DFT results

Mg2CdZnSeS3 (space group Cm) by PBEsol+U (remark: doubtful: it includes the strain energy of another functional's geometry) → energy of mixing from Mg2CdZnSe4 and Mg2CdZnS4 in the I-42m structure 3.829 meV/atom
monoclinic Mg₂CdZnSe₃S (space group Cm, no. 8) by HSE06 (remark: doubtful: it includes the strain energy of another functional's geometry) → energy of mixing from Mg2CdZnSe4 and Mg2CdZnS4 in the I-42m structure 3.655 meV/atom